Calculated properties

| compound | case | theory | remark | result |
|---|---|---|---|---|
| a shorted capacitor of tetragonal (P4mm) PbTiO3 (001) between SrO-ended SrRuO3(001) electrodes | 13 cation planes thick, ending in TiO2, cubic perovskite SrRuO3 strained to fit the film, abrupt single-domain model, polarity named as it started | TASK on r2SCAN+rVV10 geometries | the same calculation in HSE06 missed its lab check; the film lost most of its polarization as it relaxed; sensitive to spin | electron SBH at the interface on the tail side of the polarization vector 1.22 eV; n-type Schottky barrier with polarisation pointing towards the interface 0.63 eV; hole barrier height for polarization directed away from the interface 1.15 eV; hole Schottky barrier height with polarization pointing toward the interface 1.74 eV |
| antiparallel bilayer of Bi2Se3 on InSe in AbbA BaCbA stacking | stacking listed bottom to top, anions in uppercase, layers strained to a common in-plane lattice constant | optB86b-vdW | not checked against measurements | VBM relative to the vacuum level above -5.762 eV; conduction band edge E_c relative to the vacuum level on the upper side -5.013 eV |
| free pair of neutral beryllium and sodium atoms | ΔE = E_pair − ΣE_atom, lowest electronic state identified | scalar-relativistic PBE0 | not checked against measurements | interatomic potential at 0.6 Å 91.54 eV; interatomic potential at 0.7 Å 54.64 eV; interatomic potential at 0.8 Å 34.07 eV; interatomic potential at 0.9 Å 22.42 eV; interatomic potential at 1 Å 15.60 eV; interatomic potential at 1.1 Å 11.42 eV |
| the gas-phase dissociative ionization e⁻ + SiF(SH) → Si(SH) + F⁺ + 2 e⁻ | - | PBE0-D3(BJ)//ωB97X-D3(BJ) | not checked against measurements | thermochemical threshold at 0 K 23.34 eV |